Crystal & Case & Functional & Remark & Energy of adsorption, negative when adsorption is favorable [eV] \\
\hline
CF4 adsorbed on bare monoclinic HfO2(-111) & coverage 0.76 per nm², intact & RPBE-D3//r²SCAN+rVV10 & not checked against measurements & -0.12 \\